crystal, space group, case, theory, remark, result
3R-molybdenum diselenide, -, "2D slab, 2L", PBE, doubtful, IP 5.0 eV
Ca4GeN4, P21/c, "Ge-site Pb, 1 in every 4 substituted", PBEsol, -, a 9.246 Å; b-axis lattice constant 6.048 Å; lattice parameter c 11.19 Å; average distance from the dopant site to its 4 nearest neighbors 2.172 Å; per-atom volume change ΔV/V0 2.764 %